Simulation summary

compound, case, method, remark, "incorporation energy at the lowest-energy site (relative to the isolated gas species, negative if bound, median of 5 supercells) [eV]"
SiO2 in the amorphous state, one Kr atom, r2SCAN on r2SCAN+rVV10 geometries, not checked against measurements; a learned potential made the glass, -0.07